DFT results

According to r²SCAN, Li2TeO4 (space group P4122, No. 91) (at 600 K) has a lattice thermal conductivity of 2.2 W/(m K), an isotopically pure lattice thermal conductivity of 2.2 W/(m K), a lattice thermal conductivity in 100 nm grains of 1.9 W/(m K), a lattice thermal diffusivity of 0.64 mm²/s, an isochoric heat capacity of 3.49 MJ/(m³ K) and a heat capacity weighted anharmonic linewidth percent of frequency of 7.4. According to HSE06 + spin-orbit coupling, CaCdGe (space group P-62m, No. 189) has a undoped Seebeck coefficient with scattering by density of states (300 K) of -4 μV/K, a undoped Seebeck coefficient with scattering by density of states (600 K) of 2 μV/K and a undoped Seebeck coefficient with scattering by density of states (900 K) of 4 μV/K. At the r2SCAN+rVV10 level, LiAsF6·3H2O (space group P63mc, No. 186) shows a highest mode slope of 9.0 cm-1/GPa, a highest mode Gruneisen parameter of 0.05, a least Gruneisen parameter of modes from 50 cm-1 of -1.28 and a bulk modulus of 23 GPa. According to r²SCAN, Li2In2SiS6 (space group Cc) (at 600 K) has a frequency below which heat is carried (50%) of 31 cm-1 and a frequency below which heat is carried (90%) of 67 cm-1.